DFT results

Q: What does HSE06-D3(BJ)//r2SCAN+rVV10 give for the reaction O-[C3H9Si]* + Ru(EtCp)2 → O-Ru(EtCp)* + [C3H9Si]EtCp (Ru(EtCp)2 = bis(ethylcyclopentadienyl)ruthenium) at a full inhibitor layer of (dimethylamino)trimethylsilane (bound by SiMe3(NMe2) + H* → SiC3H9* + C2H7N; 3.1 per nm²) on hydroxylated monoclinic HfO<sub>2</sub>(-111) slab with a terminal OH density of 2.3 nm⁻² and a bridging OH density of 2.3 nm⁻² (1.31 nm² periodic slab model) (remark: not checked against measurements; crowded by its periodic images; from a constrained structure, not a true saddle)?
A: The activation energy E<sub>a</sub> referenced to the adsorbed state is 6.24 eV.